Computed values

Q: What does HSE06 hybrid DFT give for the Be_{Si} defect in stishovite (silica) (on 1 of 16 sublattice sites) (remark: doubtful: it includes the strain energy of another functional's geometry)?
A: The energy of substitution is 7.25 eV.

Task: estimate the GGA-PBEsol result for Fe substituting for V in Nb2VW (P4/mmm) (1 in 8) (remark: not the ground state; doubtful).
Answer: energy of substitution -0.27 eV

Q: What does r²SCAN+SOC give for the Se_{S} defect (next to 5 Cd and 1 Sn) in Cd₃SnS₄ (P4/mmm) (on 1 of 16 sublattice sites) (remark: doubtful: it includes the strain energy of another functional's geometry)?
A: The energy of substitution is 0.15 eV.

Task: estimate the r²SCAN+rVV10 result for the Al_{Pb} defect in TiPdPb (F-43m) (on 1 of 8 sublattice sites).
Answer: energy of substitution -0.28 eV